First-principles data

| Compound | Space group | Case | Method | Remark | Result |
|---|---|---|---|---|---|
| pyrite-type PtP2 | Pa-3 | Se on P's site | r2SCAN with HSE06 band edges | further charges may be stable | unpaired electron count at charge +1 0.00; unpaired electron count at charge 0 1 |
| Mg3HgSe4 | Pmn21 | V on Mg's site, site 4b at 0.25 0.33 0.5 | r2SCAN+rVV10 with HSE06 band edges | - | unpaired electron count at charge +2 1; unpaired electron count at charge +1 2; unpaired electron count at charge 0 3 |
| luzonite-type InGa3P4 | P-43m | P on Ga's site | r2SCAN with HSE06 band edges | - | unpaired electron count at charge +2 0.00; unpaired electron count at charge +1 1; unpaired electron count at charge 0 0.00; unpaired electron count at charge -1 1; unpaired electron count at charge -2 0.00 |
| As1 Cs1 Se2 | Pbca | nickel incorporated on the arsenic sublattice (Ni_{As}) | r2SCAN+rVV10 with HSE06 band edges | - | unpaired electron count at charge -1 2; unpaired electron count at charge -2 1 |
| V2O5 | Cc | Mn on V's site, site 4a at 0 0.13 0 | r2SCAN with HSE06 band edges | - | unpaired electron count at charge +2 0.00; unpaired electron count at charge +1 1; unpaired electron count at charge 0 2; unpaired electron count at charge -1 3; unpaired electron count at charge -2 4 |
| Hg1 Mg1 S4 Zn2 | I-42m | lithium incorporated on the mercury sublattice (Li_{Hg}) | r2SCAN with HSE06 band edges | further charges may be stable | unpaired electron count at charge 0 1; unpaired electron count at charge -1 0.00 |
| Ba2 N3 V1 | Cmce | interstitial barium (Ba_{i}) | r2SCAN with HSE06 band edges | further charges may be stable | unpaired electron count at charge +2 0.00; unpaired electron count at charge +1 1 |
| Ca2Ge3O8 | C2/m | F on O's site, site 4i at 0.39 0 0.54 | r2SCAN with HSE06 band edges | - | unpaired electron count at charge +1 0.00; unpaired electron count at charge 0 1; unpaired electron count at charge -1 0.00 |
| dolomite-type BaTi(BO3)2 | R-3 | Si on B's site | r2SCAN with HSE06 band edges | further charges may be stable; The perfect crystal gains by a distortion that a defect or a carrier set off in another calculation, so it is probably unstable at 0 K, and these numbers are for the undistorted form | unpaired electron count at charge +1 0.00; unpaired electron count at charge 0 1 |
| Al1 Ga1 N2 | I-42d | magnesium incorporated on the gallium sublattice (Mg_{Ga}) | r2SCAN with HSE06 band edges | further charges may be stable | unpaired electron count at charge 0 1; unpaired electron count at charge -1 0.00 |
| chalcopyrite silver gallium selenide | I-42d | gallium-on-selenium antisite (Ga_{Se}) | r2SCAN with HSE06 band edges | further charges may be stable | unpaired electron count at charge +3 0.00; unpaired electron count at charge +1 0.00; unpaired electron count at charge 0 1; unpaired electron count at charge -1 0.00 |
| moskvinite KNa2YSi6O15 | - | magnesium incorporated on the sodium sublattice (Mg_{Na}) | r2SCAN with HSE06 band edges | further charges may be stable | unpaired electron count at charge +1 0.00; unpaired electron count at charge 0 1 |